First-principles data

r2SCAN predicts that tetragonal ordered Mg$_{0.2}$Cd$_{0.8}$O (No. 82) has a ΔE$_f$ of -1.50 eV/atom.
r2SCAN predicts that BiMg2O4 (C2/m) has a volume per atom of 12.9 A^3/atom.
r2SCAN gives trigonal KHf$_3$Te$_6$ (No. 164) a theoretical density of 6.99 g/cc, a signed distance to the hull of all other phases (positive above) of 38 meV per atom, a cohesive energy E$_c$ of 4.38 eV/atom and a N(E$_F$) of 0.31 per eV per atom.
r2SCAN+rVV10, without spin-orbit coupling, over all directions gives CaFe2O4-type strontium yttrium oxide an electron effective mass of 0.81 m_0.
r2SCAN+rVV10 predicts that monoclinic Sr$_2$SiS$_4$ (No. 11) has a ΔE$_f$ of -1.84 eV/atom.
a calculation of effective masses (r2SCAN on HSE06's structure, without spin-orbit coupling) gives monoclinic Ga$_2$AlAsTe$_3$ (No. 8) a magnitude of the exchange splitting of the conduction band edge of 0.00 eV, an energy separation to the next conduction band at the CBM of 0.69 eV, a smallest energy separation to the next band among states near the valence band maximum of 0.69 eV, a hole effective mass in the lightest direction of 0.23 m_0, a hole effective mass in the heaviest direction of 10.45 m_0 and a depth of the highest opposite-spin valence state below the valence band maximum of 0.00 eV.
r2SCAN gives the (110) surface of D022 NbAl3 (I4/mmm) a work function Φ of 4.07 eV.
r2SCAN+rVV10 predicts that orthorhombic ordered Mg$_{0.75}$Cd$_{0.25}$S (No. 31) has a static k value of 6.8.
r2SCAN predicts that Mg4HgSe5 (R3m) has a volume per atom of 26.9 A^3/atom.
r2SCAN predicts that rhombohedral Sc$_2$SiTe (No. 166) has a volume per atom of 23.2 A^3/atom.
r2SCAN+rVV10 gives rhombohedral Na$_{12}$LiIn$_6$ (No. 148) a second-highest principal plasma energy divided by the highest of 0.89, a flat-surface solar absorptance of 37 %, a T$_{vis}$ (daylight, 10 nm thick film) of 30 %, a localised surface plasmon Q factor (−ε$_1$/ε$_2$) for 1064 nm light of 0.11, a reflectance R at λ = 1064 nm of 62 % and a polarization-dependent reflectance difference (1064 nm) of 3 points.
r2SCAN+rVV10 predicts that cubic vanadium (V) (No. 223) has a ΔE$_f$ of 0.04 eV/atom.
r2SCAN+rVV10 gives monoclinic MnIr$_5$ (No. 10) a lowest Drude plasma frequency in any crystal direction of 3.63 eV, an intraband plasma frequency maximised over crystal directions of 6.42 eV, an ω$_p$ (E ∥ a) of 5.81 eV, an ω$_p$ (E ∥ b) of 6.42 eV, a c-axis plasma frequency of 3.64 eV and an rms Fermi velocity of 4.63 10⁵ m/s.
r2SCAN+rVV10 with the gap of HSE06, with independent particles predicts that monoclinic InSbSe (No. 11) has a largest principal refractive index at 1550 nm of 3.58.
r2SCANh predicts that defect chalcopyrite HgGa2S4 (I-4) has an ion-clamped dielectric constant of 5.73, a wavenumber of the lowest optical phonon at the Γ point of 55 cm⁻¹ and a highest phonon frequency at Γ with the non-analytical term correction of 395 cm⁻¹.
r2SCAN+rVV10 predicts that tetragonal BeCdPb$_2$As$_4$ (No. 121) has a mean free path above which phonons carry half of the heat at 300 K (Boltzmann transport, r²SCAN) of 175.8 nm, a four-phonon contribution to the total scattering rate of heat-carrying phonons at 300 K (BTE, r2SCAN) of 15.8 % and an isotope effect P = κ$_{pure}$/κ$_{nat}$ − 1 on the lattice thermal conductivity at 300 K in vdW-corrected r2SCAN of 0.9 %.
r2SCAN+DMFT at 600 K with a fixed double counting gives orthorhombic Sc$_2$Mn$_3$Fe (No. 63) a daylight transmittance of a 10 nm film of the metal from dynamical mean-field theory of 21 %, an E$_g$ from paramagnetic DMFT optics of 0.0 eV, a ratio of DMFT to DFT optical spectral weight up to 0.5 eV of 89 %, a DMFT-calculated linear absorption coefficient for 5000 nm light of 26.2 per μm, a DMFT-calculated reflectivity R at λ = 5000 nm of 83 % and a DMFT solar absorptance of a flat surface of 35.8 %.
r2SCAN predicts that the (210) surface of Zr2Co2In (P4/mbm) has a work function Φ of 3.62 eV.
r2SCAN predicts that cubic LiCa$_4$B$_3$N$_6$ (No. 229) has a net spin moment of 0.00 Bohr magnetons per atom.
G0W0@r2SCAN gives delta-AuSn (P63/mmc) a hot-electron lifetime at 2 eV (G0W0) of 11.6 fs, a single-shot GW inelastic MFP of excited electrons at 2 eV of 15.9 nm, a single-shot GW inelastic MFP of excited electrons at 5 eV of 2.3 nm, a G0W0 quasiparticle lifetime of holes 2 eV below the Fermi level of 10.4 fs and a G0W0 hole inelastic mean free path at 2 eV of 10.2 nm.
r2SCANh gives monoclinic ordered CuAlSe$_{0.5}$S$_{1.5}$ (No. 5) a calculated E$_g$ of 2.77 eV.
PBEsol gives a (21$\bar{3}$1) slab of rhombohedral Y$_2$Ni$_3$Ir (No. 166) (spin polarization neglected) a work function Φ of 3.47 eV.
isotropic Eliashberg theory in r2SCAN gives Ti4CO (I41md) a superconducting transition temperature from isotropic Eliashberg theory of 0.0 K.
r2SCAN gives NaBa3O (Amm2) a calculated E$_g$ of 0.00 eV.